{"compound": "LiSe4TiV", "space_group": "Cm", "method": "r²SCAN", "remark": "doubtful: it includes the strain energy of another functional's geometry", "enthalpy of formation [eV per atom]": -1.2}
{"compound": "TiMo3S6Se2", "space_group": "Pmm2", "system": "neutral Mo-on-Ti antisite, 48-atom cell", "method": "r²SCAN", "N(E) within ~0.4 eV of E_F [states/eV per atom]": 0.247}
{"compound": "AsBaGe", "system": "film, in (11-20) orientation,, ~9 Å thick", "method": "LDA+SOC", "N(E) within ~0.2 eV of E_F [states/eV per atom]": 0.365}
{"compound": "Mo2SeTe3", "space_group": "Pm", "system": "sheet, 2 layers", "method": "DFT-LDA", "remark": "doubtful", "E_vac − E_F [eV]": 4.6}
{"compound": "Ag4Zn5", "space_group": "I4/mmm", "system": "(100) face, slab thickness = 12.4 Å", "method": "OFR2", "E_vac − E_F [eV]": 4.1}
{"compound": "AgBaBi", "space_group": "P6_3/mmc", "system": "La substitutional on Ba (La(Ba)), substitution level 1/8", "method": "GAM", "substitution energy [eV]": 0.3}
{"compound": "WMo2S3Se3", "space_group": "P3m1", "system": "Ta substituting for Mo (next to 3 S and 3 Se), 1 in 8", "method": "r2SCAN+D3(BJ)", "substitution energy [eV]": -0.6}
{"compound": "CaScB4", "space_group": "P6/mmm", "system": "Lu substituting for Sc, 1 in 4", "method": "DFT-LDA", "N(E) within ~0.4 eV of E_F [states/eV per atom]": 0.259}
{"compound": "Sb2SSeTe", "system": "Pb substituting for Sb (site 4 of 6) in a sheet, 1 in 18", "method": "SCAN+rVV10", "remark": "doubtful: the cells may differ in a second way, such as a distortion that only some of them made, so their differences needn't come from the stated change", "E_vac − E_F [eV]": 5.8}
{"compound": "Ir2Nb5Ta", "space_group": "P-4m2", "method": "SOGGA", "N(E) within ~0.4 eV of E_F [states/eV per atom]": 0.730}
{"compound": "MgSe2Zn", "space_group": "Cm", "method": "GGA-PBEsol", "volume per atom [Å³/atom]": 24}
{"compound": "24R-CSi", "space_group": "R3m", "method": "optB88-vdW", "theoretical max. energy gap near E_F [eV]": 1.878, "theoretical occupied-unoccupied gap [eV]": 1.878, "expt.": "band gap = 2.73 eV (24R, indirect, exciton energy gap (exciton binding energy not added), low temperature, optical absorption and luminescence)"}
{"compound": "AlFe3Ge", "space_group": "R-3m", "system": "(10-11) face, slab thickness = 8.4 Å", "method": "GGA-PBEsol", "E_vac − E_F [eV]": 4.5}
{"compound": "Ag3Ni3Sn2", "space_group": "R-3m", "method": "SCAN+rVV10", "N(E) within ~0.2 eV of E_F [states/eV per atom]": 0.406}
{"compound": "Al2CoNi2", "system": "film, in (10-11) orientation,, ca. 9 Å thick, in the ordered crystal's own setting, outermost Al sites occupied by Cu", "method": "HSE", "remark": "doubtful", "E_vac − E_F [eV]": 4.2}
{"compound": "La2ScPt4Ga3", "space_group": "P-4m2", "system": "neutral C interstitial, 30-atom cell", "method": "GGA-PBEsol", "N(E) within ~0.4 eV of E_F [states/eV per atom]": 0.587}
{"compound": "HfN5NbZr3", "space_group": "Imm2", "system": "(010) face, slab thickness = 6.8 Å", "method": "GGA-PBEsol", "specific surface energy [J/m^2]": 1.6}
{"compound": "La4OZn2", "space_group": "I4/mmm", "system": "(001) face, slab thickness = 21.8 Å", "method": "r²SCAN", "N(E) within ~0.2 eV of E_F [states/eV per atom]": 0.712}
{"compound": "Al5CoHf", "space_group": "P4/mmm", "system": "neutral vacant Hf site (Va(Hf)), 28-atom host supercell", "method": "r²SCAN", "N(E) within ~0.4 eV of E_F [states/eV per atom]": 0.311}
{"compound": "Ga2GeRh2", "space_group": "P-3m1", "system": "neutral H at an interstitial site (H(i)), supercell size: 30 atoms, reference: pure elements", "method": "PET-MAD-S 1.6 (machine-learned potential)", "formation enthalpy [eV]": 0.5}
{"compound": "L12 Fe3Pt", "system": "Ru substitutional on Pt (Ru(Pt)), substitution level 1/8", "method": "GGA-PBEsol", "remark": "doubtful", "M_tot per cell [Bohr magnetons]": 60.22}
{"compound": "NbPt7", "space_group": "P-1", "method": "r²SCAN", "N(E) within ~0.4 eV of E_F [states/eV per atom]": 0.765}
{"compound": "FeMn2Sn3", "space_group": "Cmmm", "system": "Cd substitutional on Sn (Cd(Sn)) (site 1 of 2), substitution level 1/18", "method": "HSE", "N(E) within ~0.4 eV of E_F [states/eV per atom]": 0.338, "near-E_F spin polarization [%]": -2.27, "M_tot per cell [Bohr magnetons]": 61.52, "largest atomic spin magnetic moment [Bohr magnetons]": 4.111}
{"compound": "C5HfZr4", "space_group": "C2/m", "system": "neutral vacant C site (Va(C)) (site 3 of 3), supercell size: 30 atoms, reference: pure elements", "method": "HSE", "remark": "doubtful: it includes the strain energy of another functional's geometry", "formation enthalpy [eV]": 0.7}
{"compound": "As3Ga5PSb", "space_group": "R3m", "system": "(11-20) face, slab thickness = 8.1 Å", "method": "HSE", "remark": "doubtful: it includes the strain energy of another functional's geometry", "specific surface energy [J/m^2]": 0.6}
{"compound": "LiPbYb", "space_group": "P-6m2", "system": "(11-20) face, slab thickness = 9.7 Å", "method": "HSE", "remark": "doubtful", "N(E) within ~0.2 eV of E_F [states/eV per atom]": 0.368}
{"compound": "Ag2BiNa4Sb", "space_group": "Amm2", "method": "HSE", "volume per atom [Å³/atom]": 27}
{"compound": "Ag2GeSbS4", "space_group": "Pmn21", "method": "BEEF-vdW", "N(E) within ~0.4 eV of E_F [states/eV per atom]": 0.128}
{"compound": "BaCa3Sn4Zn4", "space_group": "C2/m", "method": "r²SCAN", "remark": "doubtful: it includes the strain energy of another functional's geometry", "enthalpy of formation [eV per atom]": -0.5}
{"compound": "AlO3Ti", "space_group": "Pnma", "method": "SCAN+rVV10", "remark": "doubtful: it includes the strain energy of another functional's geometry", "formation energy referenced to the Pbcn phases of Al2O3 and Ti2O3 [meV/atom]": 18.93}
{"compound": "AgCu4", "space_group": "P4/nmm", "method": "PET-OMAD-S (machine-learned potential)", "enthalpy of formation [eV per atom]": 0.0}
{"compound": "Pb7S4Se3", "space_group": "P1", "system": "neutral vacant S site (Va(S)) (site 4 of 4), 28-atom host supercell", "method": "DFT-LDA", "theoretical occupied-unoccupied gap [eV]": 0.000}